DFT results

Formula; Case; Functional; Remark; Computed change in the band gap from the dopants' lattice strain alone [eV]
GaAs (space group F-43m) doped with 3.4×10²⁰ cm⁻³ Pb occupying 1.56% of the Ga sublattice; periodic dopants in the neutral charge state, lattice vectors of the r2SCAN-relaxed undoped host; r²SCAN; not checked against measurements; -0.063
cubic BN (F-43m) doped with Si on 6.25% of the N sites (5.3×10²¹ cm⁻³); periodic dopant array, charge state q = 0, cell fixed to the undoped r2SCAN lattice, local symmetry -43m; r²SCAN; "not checked against measurements; another form is close in energy, and other methods may prefer it"; -0.086